Computed values

Within B3PW91, monoclinic In₂B₂AsP₃ (space group Pm, monoclinic) is found to have an atomic volume of 18.3 Å3/atom.